compound	space group	system	theory	remark	substitution energy [eV]
Ru5CuAl6	C2/m	Pb substituting for Al (next to 6 Al, 2 Cu and 6 Ru), 1 in 12	r2SCAN	-	3.2
orthorhombic nickel diphosphide (NiP2)	Pnnm, #58	Co_Ni defect, 1 of 8 replaced	BLYP	doubtful: it includes the strain energy of another functional's geometry	-0.4
trigonal HfWSi2C4	P3m1, #156	In_Si defect (site 1 of 2), 1 of 8 replaced	PBEsol	-	2.8
orthorhombic InGa3Al2N6	Pmm2, #25	O_N defect (site 2 of 4), 1 of 12 replaced	r2SCAN	-	-1.3
rhombohedral CoPdGe2Si2	R3m, #160	Al_Si defect (4-fold site), 1 of 8 replaced	HSE06	-	-0.8
antiperovskite Y3AlC	-	Hg_Al defect, 1 of 8 replaced	LDA	doubtful: it includes the strain energy of another functional's geometry	-0.1
Ni6In2N	Fm-3m	Sn substituting for In, 1 in 8	PBEsol	-	-0.1
tetragonal La2Ni4AuSb3	P-4m2, #115	Cd_Au defect, 1 of 4 replaced	r2SCAN+rVV10	-	0.2
triclinic SrAu3Si2	P-1, #2	Sn_Si defect (6-fold site), 1 of 8 replaced	r2SCAN	-	-0.2
MgCd2Zn3O6	Pm	Cu substituting for Cd (site 1 of 2), 1 in 4	HSE06	doubtful: it includes the strain energy of another functional's geometry	1.0
HgAsP	R3m	Se substituting for P, 1 in 16	r2SCAN	doubtful: it relaxed to a cell whose proportions differ from the given one's by over 8%	0.8
HgZn4Te5	I-4m2	As substituting for Te (site 1 of 3), 1 in 25	r2SCAN+D3(BJ)	doubtful: it includes the strain energy of another functional's geometry	1.3
tetragonal Ga2SiS	I-42d, #122	In_Ga defect, 1 of 20 replaced	r2SCAN	-	0.3
cubic Laves phase NbCr2	-	Ir_Cr defect, 1 of 16 replaced	HSE06	doubtful: it includes the strain energy of another functional's geometry	-1.9
monoclinic magnesium heptaboride (MgB7)	C2/m, #12	Cl_B defect (site 1 of 5), 1 of 56 replaced	PBEsol	-	7.0
hexagonal tungsten silicide	-	Ti_Si defect, 1 of 18 replaced	HSE06	doubtful: it includes the strain energy of another functional's geometry	0.3
tetragonal strontium titanium trioxide	I4/mcm, #140	Ge_Ti defect, 1 of 8 replaced	r2SCAN+rVV10	-	4.7
Hf2TaMoSi2	Pmc21	Zr substituting for Ta, 1 in 4	r2SCAN+D3(BJ)	-	0.4
Hf2Pt2S3Se5	P3m1	Ta substituting for Hf (site 2 of 2), 1 in 8	rVV10	-	2.0
trigonal Cd2Zn2S3Te	P3m1, #156	Bi_Te defect (next to 1 Cd and 3 Zn), 1 of 6 replaced	r2SCAN	-	1.9
monoclinic Ta2WMoN4	P2/m, #10	Bi_Ta defect (site 2 of 2), 1 of 8 replaced	PBEsol	-	7.1
MgPd2Cu	I4/mmm	Au substituting for Pd (site 1 of 2), 1 in 16	LDA	doubtful: it includes the strain energy of another functional's geometry	0.2
orthorhombic InGa3P3Sb	Pmm2, #25	As_Sb defect, 1 of 4 replaced	PBEsol	-	-0.6
trigonal Ta2MoSi2C5	P3m1, #156	Al_Si defect (site 1 of 2), 1 of 8 replaced	PET-OMAD-S (machine-learned potential)	-	0.0
monoclinic MoAl5	C2/c, #15	Ag_Al defect (next to 10 Al and 2 Mo), 1 of 30 replaced	r2SCAN+D3(BJ)-ATM	-	0.5
Zr4NbZn3	P4/mmm	V substituting for Nb, 1 in 4	PBEsol	-	0.3
monoclinic Cd6S2Se3Te	Cm, #8	Bi_Se defect (site 2 of 3), 1 of 9 replaced	HSE06	doubtful: it includes the strain energy of another functional's geometry	2.6
tetragonal LaPd4Ge2	P4_2/mnm, #136	Sn_Ge defect, 1 of 8 replaced	r2SCAN	-	0.3
Cd4HgZn3Se8	P3m1	As substituting for Se (site 4 of 8), 1 in 24	PET-OMat-S+D3(BJ) (machine-learned potential)	-	1.9
monoclinic In2Al	C2/c, #15	Ga_Al defect, 1 of 8 replaced	PET-OMat-S (machine-learned potential)	-	-0.2
monoclinic Cd5Hg3Se4Te4	Pm, #6	Cl_Te defect (site 1 of 4), 1 of 8 replaced	r2SCAN+rVV10	doubtful	-0.2
Sc3Zn4Si2	P31m	In substituting for Si, 1 in 6	OFR2	doubtful: it includes the strain energy of another functional's geometry	0.9